## CaGeSeO<sub>6</sub> in P312, No. 149
DFT (r2SCAN) results
formation energy: -1.73 eV/atom

## Li<sub>4</sub>Pa<sub>3</sub>Se<sub>8</sub> in R-3m, No. 166
r2SCAN+rVV10 results
formation energy: -1.49 eV/atom

## PbMnCr2O8 in C2/m
r2SCAN+U results
formation energy: -1.78 eV/atom

## La<sub>2</sub>YMgTe<sub>5</sub> in Cmc2<sub>1</sub>, No. 36
r2SCAN+rVV10 results
formation energy: -1.60 eV/atom

## Ga<sub>2</sub>SnBi in P2<sub>1</sub>/m, No. 11
r2SCAN+rVV10 results
formation energy: 0.12 eV/atom

## YRh<sub>3</sub>Si<sub>2</sub> in P6/mmm, No. 191
DFT (r2SCAN) results
formation energy: -1.08 eV/atom

## Tl<sub>3</sub>BiBr<sub>6</sub> in P2<sub>1</sub>/c, No. 14
r2SCAN+rVV10 results
formation energy: -0.91 eV/atom

## La<sub>5</sub>Ni<sub>2</sub>Au in I4/mcm, No. 140
DFT (r2SCAN) results
formation energy: -0.36 eV/atom

## ordered SnSe<sub>1.5</sub>S<sub>0.5</sub> in Pmn2<sub>1</sub>, No. 31
r2SCAN+rVV10 results
formation energy: -0.46 eV/atom

## Cs<sub>2</sub>Li<sub>2</sub>TeSe in P4mm, No. 99
r2SCAN+rVV10 results
formation energy: -1.32 eV/atom

## Pb<sub>3</sub>IrO<sub>7</sub> in Cmcm, No. 63
DFT (r2SCAN) results
formation energy: -1.04 eV/atom

## YPt<sub>2</sub>Sn in Cmcm, No. 63
DFT (r2SCAN) results
formation energy: -1.03 eV/atom

## HfCu<sub>2</sub>Ag in Fm-3m, No. 225
DFT (r2SCAN) results
formation energy: -0.04 eV/atom

## Cs<sub>3</sub>BiPu<sub>2</sub>Te<sub>6</sub> in C2/m, No. 12
r2SCAN+rVV10 results
formation energy: -1.22 eV/atom

## C14H20BClFeOSn in P-1
r2SCAN+rVV10 results
formation energy: -0.16 eV/atom

## Ti<sub>4</sub>Rh<sub>5</sub>Ga in P4/mmm, No. 123
DFT (r2SCAN) results
formation energy: -0.80 eV/atom